Compound	Method	Remark	Result
CdGeAs<sub>2</sub>(101) [I-42d]/Si<sub>3</sub>N<sub>4</sub>(11-20) [P6<sub>3</sub>/m] heterointerface	r2SCAN+rVV10 with HSE06 band edges	-	valence band offset of CdGeAs<sub>2</sub> with respect to Si<sub>3</sub>N<sub>4</sub> 0.64 eV; conduction band offset of CdGeAs<sub>2</sub> with respect to Si<sub>3</sub>N<sub>4</sub> -4.69 eV
BaPd(010) [Cmcm]/Ti<sub>3</sub>SiC<sub>2</sub>(0001) [P6<sub>3</sub>/mmc]	r2SCAN+rVV10	-	W<sub>sep</sub> 1.92 J/m^2; shortest nearest-neighbour distance across the interface 2.33 Å; contact potential difference Φ(BaPd) − Φ(Ti<sub>3</sub>SiC<sub>2</sub>) -2.85 eV
amorphous Ta<sub>0.6</sub>Ga<sub>0.4</sub>O<sub>2.1</sub> on a 4H-SiC substrate	r2SCAN with hybrid band edges	a learned potential made the glass	valence band offset of 4H-SiC with respect to Ta<sub>0.6</sub>Ga<sub>0.4</sub>O<sub>2.1</sub> 2.445 eV
ML h-BN supported on RuAl(110)	r2SCAN+rVV10	-	work per unit area to rigidly separate the interface 0.391 J/m^2; equilibrium interlayer distance d<sub>eq</sub> 3.42 Å; work function Φ of the contact 4.814 eV; ΔE<sub>vac</sub> on adding the sheet -0.754 eV
AlInAs<sub>2</sub>(100) [P-4m2] [zincblende (110)]/LaP(100) [Fm-3m]	r2SCAN+rVV10	-	W<sub>sep</sub> 0.69 J/m^2; shortest nearest-neighbour distance across the interface 2.40 Å; interface dipole potential 0.49 eV
Bi(0001) on MoO2(100) (tugarinovite structure)	r2SCAN+rVV10	-	W<sub>sep</sub> 0.50 J/m^2; work of adhesion W<sub>ad</sub> (at most 2γ_metal) 0.50 J/m^2; Young–Dupré contact angle 53 degrees; interlayer distance at the interface 2.32 Å
ScSe(100) [Fm-3m] on Sr<sub>2</sub>Ge(100) [Pnma]	r2SCAN+rVV10 with HSE06 band edges	this method failed a lab check: a barrier's change between two metals on one substrate	φ<sub>Bn</sub> 0.62 eV; φ<sub>Bp</sub> 0.16 eV
TiB2 on Cd2SeTe(001)	r2SCAN with HSE06 band edges	this method failed a lab check: a barrier's change between two contacts on one III–V crystal; this method failed a lab check: a barrier's change between two nitrides or other such compounds on Si or Ge	φ<sub>Bn</sub> -0.44 eV; φ<sub>Bp</sub> 1.54 eV
amorphous Hf<sub>0.5</sub>Zr<sub>0.5</sub>O<sub>1.71</sub>N<sub>0.19</sub> on a 4H-SiC substrate	r2SCAN	a learned potential made the glass	ρ (insulator) 7.264 g/cm3; ε<sub>∞</sub> of the gate dielectric 4.635
Sn(100) on LiNbO3(11−20) (lithium niobate structure)	r2SCAN+rVV10	-	interlayer distance at the interface 2.31 Å
P63/mmc MnBi(10-10) on F-43m ZrCoBi(110)	r2SCAN+rVV10	this method failed a lab check: work of separation	W<sub>sep</sub> 2.01 J/m^2
TiB(001) [Pnma]/ZrO<sub>2</sub>(11-1) [P2<sub>1</sub>/c]	r2SCAN+rVV10	-	shortest nearest-neighbour distance across the interface 2.04 Å; interface dipole potential -0.24 eV
Cu(111) on ThO2(110) (fluorite structure)	r2SCAN+rVV10	this method failed a lab check: a work of adhesion's change between two substrates	W<sub>sep</sub> 0.95 J/m^2; work of adhesion W<sub>ad</sub> (at most 2γ_metal) 0.95 J/m^2; Young–Dupré contact angle 119 degrees
P42/mnm ZnF2(101) on P63/mmc WS2(0001)	r2SCAN+rVV10 with HSE06 band edges	-	valence band offset of ZnF<sub>2</sub> with respect to WS<sub>2</sub> -3.93 eV; conduction band offset of ZnF<sub>2</sub> with respect to WS<sub>2</sub> 0.72 eV
crystalline Ta<sub>3</sub>AlN<sub>4</sub> electrode on amorphous Al<sub>2</sub>O<sub>3</sub>	r2SCAN	a learned potential made the glass	metal work function after separation from the dielectric 4.012 eV; unrelaxed W<sub>ad</sub> 1.892 J/m^2
W(110) [Im-3m] on HgF<sub>2</sub>(110) [Fm-3m]	r2SCAN+rVV10 with HSE06 band edges	this method failed a lab check: a barrier's change between two metals on one substrate	φ<sub>Bn</sub> 0.05 eV; φ<sub>Bp</sub> 2.44 eV
Be<sub>3</sub>Hf electrode on amorphous ZrO<sub>2</sub>	r2SCAN with HSE06 band edges	a learned potential made the glass; doubtful	φ<sub>Bp</sub> 4.237 eV
I4/mmm TiH2(112) on P42/mnm TiO2(100)	r2SCAN+rVV10 with HSE06 band edges	this method failed a lab check: a barrier's change between two metals on one substrate	φ<sub>Bn</sub> 0.48 eV; φ<sub>Bp</sub> 2.90 eV
I4/mcm Ta2Ni(110) on R-3m Sb2Te3(0001)	r2SCAN+rVV10	-	shortest nearest-neighbour distance across the interface 2.76 Å; interface dipole potential -1.05 eV
Y(0001) on PtSi(011) (MnP structure)	r2SCAN+rVV10	-	interlayer distance at the interface 1.74 Å
Be<sub>3</sub>Co electrode on amorphous ZrO<sub>2</sub>	r2SCAN with HSE06 band edges	a learned potential made the glass; doubtful	φ<sub>Bp</sub> 4.177 eV
In<sub>4</sub>Sn<sub>3</sub>O<sub>12</sub>(01-1) [P-1]/MoTe<sub>2</sub>(0001) [P6<sub>3</sub>/mmc]	r2SCAN+rVV10	-	W<sub>sep</sub> 0.56 J/m^2; shortest nearest-neighbour distance across the interface 3.14 Å; interface dipole potential 0.59 eV
Au(111)–zinc blende-type BP(110) interface	r2SCAN+rVV10 with HSE06 band edges	-	φ<sub>Bn</sub> 1.24 eV
Na on GaN(0001)	r2SCAN with HSE06 band edges	this method failed its lab check	φ<sub>Bn</sub> 0.39 eV; φ<sub>Bp</sub> 2.76 eV
TaSi<sub>2</sub> on top of H-terminated diamond(111)	r2SCAN	-	interfacial energy σ 1.39 J/m^2
SrO(100) [Fm-3m]/Bi<sub>2</sub>O<sub>2</sub>Te(112) [I4/mmm]	r2SCAN+rVV10	-	W<sub>sep</sub> 0.84 J/m^2; shortest nearest-neighbour distance across the interface 2.24 Å; interface dipole potential -1.72 eV
Pb(100) [Fm-3m]/HfGeO<sub>4</sub>(001) [I4<sub>1</sub>/a]	r2SCAN+rVV10	this method failed a lab check: work of separation	W<sub>sep</sub> 0.36 J/m^2
ZnS0.5Se0.5/Ge on GaAs0.8125P0.1875(110)	HSE06+SOC	this method failed a lab check: barrier for electrons	conduction band offset of Ge with respect to ZnS<sub>0.5</sub>Se<sub>0.5</sub> -0.089 eV
Ni<sub>3</sub>B on top of AlGaAs<sub>2</sub>(001)	r2SCAN with HSE06 band edges	this method failed its lab check	φ<sub>Bn</sub> 0.91 eV; φ<sub>Bp</sub> 0.83 eV
amorphous Si0.7Ca0.3O1.7 on 4H-SiC	r2SCAN with hybrid band edges	a learned potential made the glass; this method failed a lab check: barrier for electrons	conduction band offset of Si<sub>0.7</sub>Ca<sub>0.3</sub>O<sub>1.7</sub> with respect to 4H-SiC 2.577 eV
crystalline V<sub>3</sub>Ir electrode on amorphous ZrO<sub>2</sub>, with 2 interfacial O atoms per nm²	r2SCAN	a learned potential made the glass; this method failed its lab check	effective work function 3.927 eV
CaF<sub>2</sub>(110) [Fm-3m]/BaO<sub>2</sub>(001) [I4/mmm]	r2SCAN+rVV10	-	W<sub>sep</sub> 0.88 J/m^2; shortest nearest-neighbour distance across the interface 2.28 Å; interface dipole potential -0.35 eV